Calculated properties

formula  symmetry  theory  remark  highest-frequency Γ mode without LO–TO splitting [1/cm]
cubic Ag7Tl  No. 225  hybrid DFT (HSE06)  without LO-TO splitting  149
Ti2Mo2C3N  R-3m  MACE-MPA-0 (machine-learned potential)  without LO-TO splitting  639
rhombohedral Sn7S2SeTe4  No. 160  SevenNet-l3i5 (machine-learned potential)  without LO-TO splitting  189
cubic ZrFe2Sn  No. 225  PET-OMat-S (machine-learned potential)  without LO-TO splitting  227
Pt3Ag7  Amm2  EAM (force field)  without LO-TO splitting  191
Cs5CuAs2  R-3m  MACE-MPA-0 (machine-learned potential)  without LO-TO splitting  252
Hf2Nb5  I4/mmm  SevenNet-0 (machine-learned potential)  without LO-TO splitting  155
cubic K9NTe3  No. 221  PET-MAD-S 1.6 (machine-learned potential)  without LO-TO splitting  208
ScCo2Al5  I4/mmm  PET-OMat-S (machine-learned potential)  without LO-TO splitting  365
tetragonal BaMn2Si2  No. 139  hybrid DFT (HSE06)  doubtful: it relaxed to a cell whose proportions differ from the given one's by over 8%; without LO-TO splitting  323
Mn2SnSe4  I-42m  DFT (r2SCAN)  without LO-TO splitting  228
rhombohedral CaSiF6 (calcium fluorosilicate)  No. 148  DFT-PBEsol  without LO-TO splitting  706
monoclinic Rb2Se5  No. 12  DFT-PBEsol  without LO-TO splitting  247
Al3Y3AgCuIn  P-6  PET-MAD-S 1.6 (machine-learned potential)  without LO-TO splitting  300
Nb5WCo4  P4/mmm  DFT (r2SCAN)  without LO-TO splitting  255
CaFeN3  Cmcm  PET-OMat-S (machine-learned potential)  without LO-TO splitting  1525